Computed values

Q: What does DFT-HSE06 give for KTl2In3Te2Se4 in I4/mcm?
A: The theoretical E$_{gap}$ is 1.5 eV.

Task: estimate the DFT-r2SCAN result for LiTi3O2 in P63/mmc.
Answer: theoretical E$_{gap}$ 0.0 eV

Task: estimate the DFT-HSE06 result for the barium magnesium oxide BaMg$_{2}$O$_{3}$ in Immm, no. 71.
Answer: theoretical E$_{gap}$ 4.7 eV

Task: estimate the DFT-HSE06 result for triclinic CaGe$_{2}$O$_{5}$.
Answer: theoretical E$_{gap}$ 5.3 eV

Q: What does DFT-HSE06 give for FrLiAl$_{4}$Sb$_{2}$Te$_{4}$ in I$\bar{4}$m2, no. 119?
A: The theoretical E$_{gap}$ is 1.7 eV.

Q: What does DFT-r2SCAN give for PtBe$_{3}$ intermetallic in I4/mmm, no. 139?
A: The theoretical E$_{gap}$ is 0.0 eV.

Q: What does DFT-r2SCAN give for BiRh2Te3 in Pm?
A: The theoretical E$_{gap}$ is 0.0 eV.

Task: estimate the DD-RSH-CAM with spin-orbit coupling result for the magnesium hafnium sulfide MgHfS$_{2}$ in P6$_{3}$/mmc, no. 194.
Answer: theoretical E$_{gap}$ 0.6 eV

Task: estimate the DFT-r2SCAN result for ErRh3Ge2 in Imma (remark: 4f levels left out).
Answer: theoretical E$_{gap}$ 0.0 eV

Q: What does DFT-HSE06 give for Ca$_{2}$AcPI$_{4}$ in P3m1, no. 156?
A: The theoretical E$_{gap}$ is 2.8 eV.

Q: What does r2SCAN+rVV10 give for the nickel titanium fluoride NiTiF$_{8}$ in Imm2, no. 44?
A: The theoretical E$_{gap}$ is 1.4 eV.

Q: What does DFT-HSE06 give for the bismuth niobium oxide Bi$_{3}$NbO$_{7}$ in C222$_{1}$, no. 20?
A: The theoretical E$_{gap}$ is 3.0 eV.